DFT results

RuPdPt2 [P4/mmm] by DFT (r2SCAN) -> interband ε_2 averaged over 800–2500 nm 96